formula	symmetry	system	functional	result
Mg1 Rh5	P-62m	(0001) in-plane biaxial strain of +2%, no out-of-plane cell relaxation	DFT (PBEsol)	lowest zone-center optical phonon frequency (negative if imaginary) 112.8 1/cm
Cs6 O1 Te2	P-3m1	-	optPBE-vdW	elastic tensor component C44 5.98 GPa; polycrystalline Poisson's ratio ν (Hill average) 0.274; polycrystalline longitudinal sound velocity 2.315 km s⁻¹; v_t (polycrystal) 1.292 km s⁻¹; Debye temperature derived from elastic moduli 121.7 K